## a-InGaZnO (In:Ga:Zn = 4:1:1), In atom (bonded to 6 O; 3.84 Å from the defect) at an O vacancy holding one H (charge +1; as H on metal; the missing O was bonded to 4 In; nearest metals In at 2.1 Å, In at 2.2 Å, In at 2.3 Å, In at 2.8 Å and In at 3.8 Å)
HSE06 on r²SCAN geometries results
remark: such values missed their lab check, which had only other elements; a learned potential made the glass
¹¹⁵In quadrupolar coupling constant C_Q: 240 MHz

## cubic Au-Al compound AuAl₂ [Fm3̄m], Sc impurity, element-rich limits at μ_i = μ_i(pure element) or where a vacancy formation energy reaches zero, other compounds neglected
PBEsol on r²SCAN geometries results
remark: the same calculation in r2SCAN missed its lab check
activation energy for Al-vacancy-mediated diffusion at equilibrium under Au-rich conditions, referenced to the most stable site: 2.08 eV
equilibrium activation energy Q for diffusion via Al vacancies in the Al-rich limit, measured from its lowest-energy site: 2.76 eV

## Mn substituting for Al at the Σ9 (221)[1-10] symmetric tilt grain boundary in CsCl-type NiAl, one solute atom per 0.74 nm²
DFT-PBEsol results
remark: not checked against measurements; the cut leaves faces that lie above the crystal's plain ones
Rice-Wang embrittlement energy per solute atom, signed negative for embrittlers and positive for cohesion enhancers, solute at its lowest-energy site on either fracture surface: 0.20 eV

## amorphous In-Ga-Zn oxide (In:Ga:Zn = 1:2:1), In atom (bonded to 5 O; 2.95 Å from the defect) at interstitial H (charge +1; as a hydroxyl; nearest metals Ga at 2.3 Å, Ga at 2.4 Å, In at 2.8 Å, Ga at 2.9 Å and In at 3.0 Å)
HSE06 on r²SCAN geometries results
remark: such values missed their lab check, which had only other elements; a learned potential made the glass; includes a lasting rearrangement of the glass
¹¹⁵In quadrupolar coupling constant C_Q: -262 MHz

## a single Fe adatom at an A step (with a square microfacet) of Ag(111)
r²SCAN+rVV10 results
remark: this method missed its lab check on metal adatoms
adatom adsorption energy at the lower step edge, referenced to the isolated atom (negative if bound): -3.088 eV

## zinc-blende GaP [F4̄3m], substitutional Ca impurity at the Ga site (Ca_Ga)
r²SCAN with HSE06 band edges results
remark: a further charge may be stable; this method missed its lab check
highest thermodynamically stable charge state: 0.00 e
lower end of the stable charge-state range: -1 e

## an N vacancy with added H near the interface of Si2N2O on Si(001), 0.2 Å into the Si from interface 1
DFT-HSE06 results
remark: one site in one model; shallow levels aren't counted; the defect moves or rebonds away from this site; includes a wider rearrangement of the stack
thermodynamically stable charge state across the entire band gap of Si: 0.00 e

## amorphous Ga-Zn-O with Ga:Zn = 1:2, O atom (bonded to 1 Ga and 2 Zn at 1.78 to 1.96 Å), defect-free quenched configuration #5
DFT-r2SCAN results
remark: such values missed their lab check; a learned potential made the glass; the sign means little, as η is near 1
electric quadrupole coupling constant C_Q of the O-17 nucleus: -4.52 MHz
asymmetry η_Q of the quadrupole coupling tensor: 0.91

## orthorhombic molybdenum nitride (MoN) [Pnma], substitutional Mg impurity at the Mo site (Mg_Mo)
DFT-r2SCAN results
remark: not checked against measurements; the perfect host can distort, which makes this less sure
solution energy of Mg relative to bulk Mg and bulk Mo: -0.76 eV

## pristine Ge(001)(2×1), band of the antisymmetric B-H stretch of BH2 bonded to two Ge (one mode per cell) at the reacting site after the step BH3(g) → BH2* + H* (at the two atoms of one dimer (bare Ge and bare Ge)), supercell cross-section 2.6 nm²
rev-vdW-DF2 results
remark: other bonds also changed, which the equation doesn't show; the product may have lower forms
average length of the stretching bonds: 1.209 Å

## amorphous Al₂O₃ with 7.2 OH groups/nm², surface Al atom (bonded to 4 O; 3.0 Å below the adsorbate-free surface's top heavy atom) beside the adsorbed product of the step O-H* + InMe3 → O-InMe2* + CH4, surface concentration Γ = 0.90 nm⁻²
r²SCAN on r²SCAN+rVV10 geometries results
remark: one small patch, and a learned potential made the glass; the surface is metastable, as it has a lower form; the product may have lower forms
initial-state Bader charge of Al (no core hole): 2.48 e
final-state Bader charge of Al, including the core-hole charge: 2.94 e

## cubic Y2O3 [Ia-3], Co on Y's site, charge -2, spin 1, on the Y site with 6 O at a mean 2.28 Å, about C1 symmetry, nucleus: Y with 6 O at 2.21 to 2.36 Å, 3.26 Å from the atom with the most spin
r²SCAN on HSE06 geometries results
net spin within the atom's Voronoi cell: -0.026 electrons